SrNH (Pnma) by r²SCAN -> ρ 4.10 g cm⁻³, ΔE vs. competing phases -120 meV/atom, cohesive energy per atom 3.79 eV/atom
Cu₂CdSnSe₂S₂ (C2) by r2SCAN+rVV10 -> ρ 5.36 g cm⁻³, ΔE vs. competing phases 18 meV/atom, cohesive energy per atom 3.56 eV/atom